| compound | space group | system | functional | remark | result |
|---|---|---|---|---|---|
| CuPd(HCO3)(NO3)3 | P2_1, #4 | (101) face | r2SCAN+U+rVV10 | perhaps lowered by a distortion | E_surf 0.4 J/m^2 |
| magnesium mercury telluride (Mg2HgTe3) | Cc, #9 | - | r2SCAN+rVV10 | - | heat of formation -0.7 eV/atom |
| CaGd2Mg2O12Si3 | I4_1/acd, #142 | - | DFT (r2SCAN) | - | average volume per atom 11 Å³/atom |
| La4CuSb4 | I-42m | - | DFT (r2SCAN) | - | heat of formation -1.3 eV/atom |